crystal; symmetry; case; functional; surface energy σ [J m-2]
As4CaMg5 (11-20); P-3m1; 4.3-Å-thick slab; r²SCAN; 0.78
ordered Hf0.2Ti0.8C (110); I4/m; 9.8-Å-thick slab; r²SCAN; 2.69